First-principles data

BiSb3Te6, Va_Te^× (site 3 of 6) in a sheet, 20-atom cell
functional: DFT (LDA)
calculated ε(lowest unoccupied) − ε(highest occupied): 0.000 eV

CdTeMoO6 (P-421m), Zn substituting for Cd, 1 in 4
functional: HSE06@PBE
calculated largest gap near EF: 4.478 eV
calculated ε(lowest unoccupied) − ε(highest occupied): 4.478 eV
lab value: undoped CdTeMoO6 (tetragonal, P-421m): band gap = 3.59 eV

CaMn2Sb2 (P-3m1, trigonal), Bi_Sb, 1 in 12
functional: PET-OMat-S (machine-learned potential)
energy of substitution: 0.5 eV

RbC2N3, (100) thin film, about 9 Å thick
functional: PBE0@PBE
ionization potential: 7.4 eV

K4PtPd(11-20) slab (R-3m, rhombohedral), 10.7 Å film
functional: vdW-DF
ionization potential: 2.4 eV

tetragonal zirconia(101) slab, 11.8 Å film
functional: HSE06@PBE
EA: 2.3 eV
lab value: ZrO2 (phase not stated): electron affinity = 2.07 eV

Hf2CSn MAX phase (P6_3/mmc, hexagonal), In_Sn, 1 in 8
functional: DFT-PBEsol
average DOS within approximately ±0.4 eV of the Fermi level: 0.332 states/eV per atom

ordered In0.5Al0.5Se, ultrathin sheet
functional: revTPSS
remark: doubtful
ionization potential: 6.1 eV